DFT results

1. Mo₂Se₃Te (P1̄), P-1 order with 41% unlike pairs: r2SCAN (remark: doubtful: it includes the strain energy of another functional's geometry) formation energy -0.56 eV/atom
2. TaMo₇ (P4/mmm), -1.6% uniaxial strain along [110]: EAM (force field) volume 15.7 Å³/atom
3. Nb₃Au (P4/nmm), on the lattice of Nb3Cu: HSE06 density of states within about 0.2 eV of the Fermi level 0.652 states/eV per atom
4. SrSiVBiO₈ (P3): LC-ωPBE calculated smallest direct gap 8.175 eV